Calculated properties

formula  functional  result
Be center in 15-nm-thick Ga<sub>21</sub>In<sub>15</sub>N<sub>36</sub>  VASP (HSE06 on PBE+U geometries)  level above the valence edge 0.8785 eV; barrier to electron capture 0.101 eV; log10 of the SRH lifetime -9.30 s
arsenic defect in Al<sub>16</sub>Ga<sub>20</sub>N<sub>36</sub>  VASP (PBE+U)  level above the valence edge 0.4240 eV; barrier to hole capture 0.0212 eV; log10 of the hole capture coefficient -6.27 cm³/s; DLTS peak temperature 199 K
mercury defect in GaN  VASP (HSE06 on PBE+U geometries)  level above the valence edge 0.9931 eV; DLTS peak temperature 569 K; luminescence energy 2.06 eV; radiative electron capture coefficient 0.360 10⁻¹³ cm³/s
Be in 400 nm of Ga20In16N36, doped to 4e17 cm⁻³  VASP (PBE+U)  level above the valence edge 0.8178 eV; log10 of the SRH lifetime -9.67 s; open-circuit voltage 1.25 V; solar efficiency 4.90 %
strontium defect in Ga<sub>30</sub>In<sub>6</sub>N<sub>36</sub>  VASP (HSE06 on PBE+U geometries)  level above the valence edge 0.9370 eV; barrier to hole capture 0.107 eV; log10 of the hole capture coefficient -7.01 cm³/s; radiative electron capture coefficient 0.0539 10⁻¹³ cm³/s
Cd–O pair in Ga<sub>32</sub>In<sub>4</sub>N<sub>36</sub>  VASP (HSE06 on PBE+U geometries)  level above the valence edge 0.1431 eV; luminescence energy 2.42 eV; radiative electron capture coefficient 3.78 10⁻¹³ cm³/s
Ba in 30 nm of Ga24In12N36  VASP (HSE06 on PBE+U geometries)  level above the valence edge 1.067 eV; barrier to electron capture 0.125 eV; log10 of the SRH lifetime -8.42 s
Ca center in 4-nm-thick Ga<sub>18</sub>In<sub>18</sub>N<sub>36</sub>  VASP (PBE+U)  level above the valence edge 0.5029 eV; log10 of the SRH lifetime -6.05 s; internal quantum efficiency at 1000 A/cm² 36.1 %
Ca in 800 nm of Ga14In22N36, doped to 4e17 cm⁻³  VASP (HSE06 on PBE+U geometries)  level above the valence edge 0.4554 eV; log10 of the SRH lifetime -9.50 s; open-circuit voltage 0.904 V; solar efficiency 5.67 %; log10 of the dark current -14.8 A/cm²
Ca in Al14Ga22N36  VASP (HSE06 on PBE+U geometries)  level above the valence edge 0.9727 eV; barrier to hole capture 0.112 eV; log10 of the hole capture coefficient -6.61 cm³/s; DLTS peak temperature 438 K